First-principles data

r2SCAN+D3(BJ) predicts that a sheet of monoclinic Mo2S3Te (P2/m) (1L) has a calculated VBM–CBM gap of 1.48 eV.

EV93 predicts that orthorhombic TaAu3Se2S2 (Cmm2) has a calculated VBM–CBM gap of 0.77 eV.

r2SCAN gives orthorhombic ScAsTe(010) (Pnma) (5.8 Å slab) a calculated VBM–CBM gap of 0.00 eV.

HSE06 gives orthorhombic Ca2RbCl5(100) (Immm) (6.3 Å slab) a calculated VBM–CBM gap of 5.17 eV.

HSE06 gives a (001) film of PtNi2F8 (~8 Å thick, indexed on the ordered crystal's axes, outermost F replaced by H) a calculated VBM–CBM gap of 4.71 eV.

HSE06 predicts that trigonal Bi3Sc9C2N (P-3m1) has a calculated VBM–CBM gap of 0.00 eV.

HSEsol predicts that orthorhombic Na4Ag2SbBi (Amm2) has a calculated VBM–CBM gap of 0.95 eV.

r2SCAN gives hexagonal ZnSrOTe(11-20) (P6_3mc) (4.2 Å slab) a calculated VBM–CBM gap of 3.14 eV.

HSE06 gives ScAuAl (P-62c) a calculated VBM–CBM gap of 0.00 eV.

HSE06 predicts that triclinic TiZrSi4(010) (P-1) (15.1 Å slab) has a calculated VBM–CBM gap of 0.00 eV.

PBEsol predicts that tetragonal SnPb3Se4 (I4/mmm) has a calculated VBM–CBM gap of 0.00 eV.

r2SCAN+rVV10 gives the (110) surface of Ru2NiCu (P4/mmm) (3.6 Å film) a calculated VBM–CBM gap of 0.00 eV.

HSE12s predicts that rhombohedral Hg4CdSe2Te3(11-20) (R3m) (4.5 Å slab) has a calculated VBM–CBM gap of 2.02 eV.

HSEsol gives tetragonal Ag4Ti(100) (I4/m) (16.1 Å slab) a calculated VBM–CBM gap of 0.00 eV.

HSE06 predicts that trigonal Al6Cu2CoRu(11-20) (P3m1) (8.2 Å slab) has a calculated VBM–CBM gap of 0.00 eV.

HISS predicts that monoclinic MnMgF4 (C2/c) has a calculated VBM–CBM gap of 6.45 eV.

r2SCAN predicts that tetragonal Ga3VNb4(101) (I4/mcm) (8.9 Å slab) has a calculated VBM–CBM gap of 0.00 eV.

HSE06 predicts that rhombohedral CoIr(10-11) (R-3m) (9.1 Å slab) has a calculated VBM–CBM gap of 0.00 eV.

rMGGAC gives tetragonal Ag4Au(110) (I4/m) (9.1 Å slab) a calculated VBM–CBM gap of 0.00 eV.

LDA gives orthorhombic Ga2In3As3Sb2(010) (Imm2) (8.7 Å slab) a calculated VBM–CBM gap of 0.28 eV.

r2SCAN predicts that tetragonal CrTa4 (I4/m) has a calculated VBM–CBM gap of 0.00 eV.

HSE06 gives monoclinic HgRbF2Br(110) (P2_1/m) (11.7 Å slab) a calculated VBM–CBM gap of 3.89 eV.

HSE06 predicts that rhombohedral Ag8LaTe6 (R-3) has a calculated VBM–CBM gap of 0.00 eV.

HSE06 gives GaAl2B2N5 (Imm2) a calculated VBM–CBM gap of 3.98 eV.

LDA predicts that tetragonal Pt(110) (I4/mmm) (11.9 Å slab) has a calculated VBM–CBM gap of 0.00 eV. When bulk Pt (Fm-3m) is measured, the band gap is 0 eV (a metal, no gap).

HSE06 predicts that orthorhombic SnCa2O4(100) (Pbam) (8.6 Å slab) has a calculated VBM–CBM gap of 2.95 eV. As measured, bulk SnCa2O4 (Pbam) has a band gap of 5.05 eV.

HSE06 predicts that tetragonal Cu2NiMo(110) (P4mm) (9.1 Å slab) has a calculated VBM–CBM gap of 0.00 eV.

HSE06 gives Rb3BiS4 (I-43m) a calculated VBM–CBM gap of 2.54 eV.

r2SCAN+D3(BJ)-ATM predicts that tetragonal InCu2Lu2(100) (P4/mbm) (3.6 Å slab) has a calculated VBM–CBM gap of 0.00 eV.

HSE06 predicts that cubic BiIrTe(001) (P2_13) (6.5 Å slab) has a calculated VBM–CBM gap of 0.76 eV.

optB88-vdW predicts that tetragonal Zn3Cu2Ni (P4/mmm) has a calculated VBM–CBM gap of 0.00 eV.

WC gives tetragonal Ga4RhSc5(110) (P4/mmm) (9.3 Å slab) a calculated VBM–CBM gap of 0.00 eV.